Computed values

When FeCo3Ni2 (space group Cmmm) is calculated with EAM (force field), the mean atomic volume is 11.1 Å³/atom.